Q: What does PBEsol ΔSCF on r2SCAN+rVV10 geometries give for a C atom (in C4H13N2OTi; bonded to 3 H and N; one of 4 alike) of the adsorbed product of the step O-Ti(NMe2)3* + H2O → O-Ti(NMe2)2(OH)* + HNMe2 (earlier: Ti(NMe2)4 binds at O-H and loses NMe2 as HNMe2) on amorphous InGaZnO4 with 6.9 OH per nm² (coverage 0.86 per nm²) (remark: not checked against measurements; one small patch, and a learned potential made the glass; the surface is metastable, as it has a lower form; the product may have lower forms)?
A: The C 1s core-level shift referenced to C with 3 H neighbours and one N neighbour in Ti(NMe2)4 vapour, averaged over 8 such atoms is -0.38 eV.

Task: estimate the ωB97M-V//r2SCAN+rVV10 result for Co(CO)3(NO) adsorbed on bare monoclinic ZrO2(-111) (coverage 0.75 per nm², intact) (remark: not checked against measurements).
Answer: adsorption energy, defined as E(adsorbate/surface) − E(surface) − E(free adsorbate) -1.43 eV

Task: estimate the optB86b-vdW result for an antiparallel bilayer of H-WTe2 on PtS2 in AbC BaB stacking (stacking listed bottom to top, anions in uppercase, layers strained to a common in-plane lattice constant) (remark: not checked against measurements; sensitive to the choice of valence shells).
Answer: energy relative to AbC AcA stacking 24.12 meV per unit cell and van der Waals gap (distance between facing atomic planes) 3.169 angstrom

Q: What does r2SCAN ΔSCF on r2SCAN+rVV10 geometries give for a surface Hf atom (bonded to 6 O; 0.9 Å below the adsorbate-free surface's top heavy atom) beside reacted AlMe2(OiPr) (split into C4H10AlO (on Hf and O) and CH3 (on Hf)) on pristine (001) facet of m-HfO₂ (at a coverage of 0.95/nm²) (remark: its lab check passed, but had no case like this; the surface is metastable, as it has a lower form; other products may be lower; less sure for a transition metal in a compound)?
A: The Hf 4f7/2 binding energy shift relative to the substrate peak is 0.09 eV, the Hf 4f7/2 initial-state shift vs. the substrate line is -0.04 eV and the screening component of the substrate-referenced hafnium 4f7/2 binding-energy shift is 0.13 eV.

Task: estimate the harmonic transition-state theory on r2SCAN+rVV10//rev-vdW-DF2 result for the reaction CH3OH* → CH3O* + H* on Rh(211) precovered with 1.7 (MeCp) per nm² (1.78 nm² cell) (remark: the same calculation in rev-vdW-DF2 missed its lab check on clean surfaces' barriers; the layer has a lower arrangement that the search missed; any barrier to entering the layer is left out; the slab's lower magnetic state isn't used).
Answer: log10(reaction probability per collision from the gas) at 300 °C, site blocking by the layer ignored 0.0

Task: estimate the r2SCAN-D4/SMD//B3LYP-D4 with 12 explicit outer waters result for the dissociation of [Pb(C₆H₅O₇)(H₂O)₂]⁻ in water into [Pb(C₆H₄O₇)(H₂O)]²⁻, H₂O and H⁺ (ligand, in any protonation state: citrate) (remark: the same calculation in ωB97M-V/SMD missed its lab check; the method's mean absolute error on like measurements is 2.6 log units).
Answer: pK_a at 25 °C 5.8

Q: What does DFT-r2SCAN give for an H atom (neighbours Zn at 1.68 Å (which has 3 O), Zn at 1.72 Å (4 O); nearest O at 2.66 and 2.70 Å) at interstitial H (charge -1; as H on metal; nearest metals Zn at 1.7 Å, Zn at 1.7 Å, Zn at 3.1 Å, Zn at 3.1 Å and Zn at 3.3 Å) in amorphous In-Ga-Zn oxide (In:Ga:Zn = 1:3:6) (remark: such values missed their lab check, which had only other elements; a learned potential made the glass; usually not the lowest form at this charge; the sign means little, as η is near 1)?
A: The quadrupolar coupling C_Q(²H) is 0.039 MHz and the η (EFG) is 0.99.

Task: estimate the rev-vdW-DF2 result for Hf_Si defect 4.6 Å beneath the Si/Ti-terminated (131) surface of C54 TiSi₂ (lattice constants ordered a < b < c) (remark: this method missed its lab check on pure metals).
Answer: formation energy of substitutional Hf on the Si site (referenced to the elemental solids) 1.19 eV

Task: estimate the DFT-HSE06 result for interstitial Ru in α-Al2O3 [R-3c] (charge +1, spin 1/2, about Ci symmetry, nucleus: Al with 6 O at 1.84 to 2.05 Å, 2.84 Å from the atom with the most spin, mean of 2 alike).
Answer: ²⁷Al quadrupolar coupling constant -1.95 MHz, quadrupole asymmetry parameter 0.66, net unpaired spin inside the atomic Voronoi polyhedron -0.001 electrons and net p-electron spin within the atom's projector augmented-wave sphere -0.001 electrons

Q: What does r2SCAN+rVV10 give for K on Hf's site in 1T-HfS2 [P-3m1]?
A: The shortest K–S bond length, q = +1 is 2.87 angstrom, the off-center displacement of K (charge state +1) is 2.33 angstrom, the shortest K–S bond length, q = -1 is 2.84 angstrom, the off-center displacement of K (charge state -1) is 1.82 angstrom, the shortest K–S bond length, q = -3 is 2.81 angstrom and the off-center displacement of K (charge state -3) is 0.05 angstrom.

Task: estimate the r2SCAN+rVV10//rev-vdW-DF2 result for the reaction 9 Cu(hfac)(vtms)(g) + 67 [Al(CH3)2Cl]2(g) + 117/2 H2(g) → Cu9Al4(s) + 63 AlH(CH3)2(g) + 67 Al(CH3)Cl2(g) + 9 vtms(g) + 18 C2H2(g) + 18 CO(g) + 66 CH3(g) + 54 HF(g) (hfac: hexafluoroacetylacetonate, vtms: vinyltrimethylsilane, SiC5H12) (remark: this method missed its lab check, putting depositions too far uphill).
Answer: electronic reaction energy ΔE_r 286.27 eV, thermodynamic driving force as ΔG of reaction at 200 °C, each gas at 1 bar 139.71 eV, thermodynamic driving force as ΔG of reaction at 300 °C, each gas at 1 bar 111.93 eV and thermodynamic driving force as ΔG of reaction at 400 °C, each gas at 1 bar 84.43 eV

Q: What does PBEsol on rescaled r2SCAN geometries give for an unsupported 0.72-nm-thick nanosheet with (100) faces, made of Si1 Ta2 [I4/mcm] (7 atomic planes, top and bottom surfaces terminated by silicon) (remark: not checked against measurements)?
A: The E − E_bulk per atom (0 K, μ of excess atoms set to that of diamond-cubic Si) is 0.627 eV atom⁻¹ and the nominal-area surface energy γ (0 K, excess atoms at the chemical potential of bulk Si in the diamond structure) is 2.27 J/m².

Task: estimate the DD-RSH-CAM result for a substitutional Pb impurity at the Cd site (PbCd) in zinc-blende CdTe [F4̄3m].
Answer: ZPL of the conduction-band-to-defect transition (initial charge state +1) 1.24 eV, reorganization energy for electron capture by the q = +1 defect 0.26 eV, average phonon energy ⟨ħω⟩ for electron trapping at a defect of charge +1 15 meV, HR factor S, lower limit (e⁻ capture, charge state +1) 16.7, classical nonradiative multiphonon (NMP) barrier for electron capture in charge state +1 0.95 eV and vertical emission energy for radiative electron capture by the +1 state 0.99 eV

Q: What does PBEsol ΔSCF on HSE06 geometries give for an Al atom (bonded to 5 O at 1.84 to 2.21 Å and 1 As at 2.59 Å; bonded to the added O; 1.3 Å into the amorphous Al2O3 from the interface) at an As dangling bond (backed by one Al, one Ga and one In) with added OH (charge -2; 0.1 Å into the In0.5Ga0.5As from the interface) in a stack of Al2O3 on As-terminated In0.5Ga0.5As(001) (remark: atoms' shifts narrowly missed their lab check; one small model of the interface; the alloy is an ordered stand-in; the passivant doesn't stay bonded at the defect; the defect has rebonded away from its first site; the frozen core made Al's shifts 12% off in test molecules)?
A: The Al 2p core-level shift with respect to the mean binding energy in the interior of a-Al₂O₃ without the defect is -0.99 eV, the Al 2p binding energy shift due to initial-state effects, relative to the line averaged over the interior of the amorphous Al₂O₃ before the defect is introduced is -0.18 eV and the final-state shift ΔE_FS(Al 2p) vs. the mean line inside a-Al₂O₃ without the defect is -0.81 eV.

Task: estimate the DD-PBE0 on HSE06 geometries result for a pair made of a substitutional Fe impurity at the Ga site and interstitial N (Fe(Ga)–Nᵢ) in hexagonal GaN (charge +1, spin 5/2, about C1 symmetry, nucleus: Ga with 4 N at 1.89 to 2.09 Å, 3.48 Å from the atom with the most spin) (remark: a state with opposed spins is lower; not HSE06's ground state).
Answer: ⁶⁹Ga quadrupole coupling constant 66.3 MHz and net unpaired spin inside the atomic Voronoi polyhedron 0.025 electrons

Task: estimate the r2SCAN on HSE06 geometries result for a pair made of a substitutional B impurity at the Si site and the Li interstitial (B(Si)–Liᵢ) in α-quartz SiO₂ (charge -1, spin 1/2, about C1 symmetry, nucleus: B with 4 O at 1.43 to 1.50 Å and 1 Li at 2.42 Å, part of the defect, 4.84 Å from the atom with the most spin) (remark: this charge is never the stable one; in a test radical the isotropic part was over 25% off the all-electron value).
Answer: isotropic hyperfine parameter a for ¹¹B 0.76 MHz and dipolar hyperfine coupling T of ¹¹B (A∥ = a_iso + 2T) 0.35 MHz

Task: estimate the ωB97X-D3(BJ) result for the transition state of the gas-phase ligand exchange Mo(CH2CHCH2)Cp(CO)2 + SiH(CH3)3 → MoHCp(CO)2 + Si(CH2CHCH2)(CH3)3 (singlet reaction channel).
Answer: distance between the Mo and C atoms of the bond being broken 2.41 angstrom, breaking-bond Mo-C MBO 0.47, distance between the Si and H atoms of the bond being broken 2.13 angstrom, breaking-bond Si-H MBO 0.17, r_Mo–H (forming bond) 1.71 angstrom and Mayer bond order between the bond-forming Mo and H atoms 0.71

Q: What does optB88-vdW on rev-vdW-DF2 geometries give for an ordered monolayer of the alkene C13H27N (Si-H* + R-CH=CH2 → Si-CH2CH2R*, R = 11-aminoundecyl) on Si(111), with one H on each top Si atom (3.13 molecules per nm², 2 per cell) (remark: not checked against measurements)?
A: The reaction energy per molecule relative to the uncoated surface and gas-phase molecules (negative = favorable) is -2.69 eV.

Task: estimate the DFT-HSE06 result for a pair made of antisite Si on the N sublattice and the H interstitial (Si(N)–Hᵢ) in beta-Si₃N₄ (3-coordinate N site, mean N–Si bond length 1.74 Å, spin-only moments 0 μB (charge 0) and 1 μB (charge -1)) (remark: one charge is never the lowest (negative U); one vibration describes it poorly; such values missed their lab check).
Answer: electron–phonon coupling strength (Huang–Rhys factor) in charge state 0, from the geometry of charge state -1 39, ħΩ (charge 0, 0/-1 configuration coordinate) 43 meV, electron–phonon coupling strength (Huang–Rhys factor) in charge state -1, from the geometry of charge state 0 22, ħΩ (charge -1, 0/-1 configuration coordinate) 41 meV and 0 K emission peak width (FWHM) for capture of a VBM hole by the -1 charge state 0.59 eV

Task: estimate the DFT-r2SCAN result for an In atom (bonded to 6 O; 2.88 Å from the defect) at interstitial H (charge +1; as a hydroxyl; nearest metals In at 2.6 Å, In at 2.8 Å, In at 2.9 Å, In at 2.9 Å and In at 3.1 Å) in amorphous In-Zn oxide (In:Zn = 5:1) (remark: not checked against measurements; a learned potential made the glass; without the cell's charged background, about 0.2 eV higher per unit of positive charge; with the core hole its sign may differ).
Answer: initial-state indium 1s core-electron binding energy minus its mean value in the film without defects 0.70 eV and initial-state In 1s core-level shift (CLS) from the same atom's binding energy in the pristine structure 0.27 eV

Task: estimate the DFT-PBEsol result for the band of the rock of CH3 bonded to three Ru (the lower in wavenumber of 2 such; one mode per cell) at the reacting site after the step OMe* → O* + CH3* (earlier: OMe is adsorbed alone) on clean Ru(0001) (1.0 nm² supercell) (remark: not checked against measurements; the product may have lower forms).
Answer: infrared intensity per cell for polarization perpendicular to the surface 0.0 km/mol

Task: estimate the transition-state theory on r2SCAN+rVV10 result for the reaction Si-OH + CH3OH → Si-OCH3 + H2O of one molecule with one Si-OH bond in SiO₂ glass with six Si atoms per OH group (represented by Si₃₆O₇₅H₆) (attack at Si in 4-fold O coordination, leaving O attached to 1 H and 1 Si with a bond angle of 120°, at one 1.61 Å bond selected for a low-energy TS) (remark: not checked against measurements; the glass is a bond-switching model; no tunnelling or back reaction).
Answer: common logarithm of the preexponential factor A in s⁻¹ (T = 25 °C, zero-point contribution included) 14.4, log10 rate coefficient (s⁻¹, molecule already at the bond, 400 °C) 6.7, log10 of the reaction rate per bond in s⁻¹ at 400 °C, in equilibrium with the gas at 1 bar 0.6, common logarithm of the preexponential factor A in s⁻¹ (T = 400 °C, zero-point contribution included) 13.6, log10 rate coefficient (s⁻¹, molecule already at the bond, 900 °C) 9.4 and log10 of the reaction rate per bond in s⁻¹ at 900 °C, in equilibrium with the gas at 1 bar 2.2

Task: estimate the LAK on r2SCAN geometries result for an H atom (of a hydroxyl; nearest O at 0.997 and 1.68 Å; its O has Ga at 2.08 Å (which has 6 O), Zn at 2.08 Å (3 O), Ga at 2.18 Å (5 O)) at interstitial H (charge -1; as a hydroxyl; nearest metals Zn at 2.2 Å, Ga at 2.6 Å, Ga at 2.7 Å, Ga at 2.8 Å and Ga at 2.9 Å) in amorphous Ga-Zn oxide (Ga:Zn = 5:1) (remark: such values missed their lab check, which had only other elements; a learned potential made the glass; metals trap two of the electrons; includes a lasting rearrangement of the glass).
Answer: quadrupolar coupling C_Q(²H) 0.199 MHz and η (EFG) 0.07

Q: What does r2SCAN+rVV10//rev-vdW-DF2 give for the reaction Hf(MeCp)(NH2)* → Hf(MeCp)* + NH2* on Hf/N-terminated HfN(100) (remark: this method puts whole depositions too far uphill)?
A: The ΔE_r (each adsorbed species calculated separately) is 1.11 eV.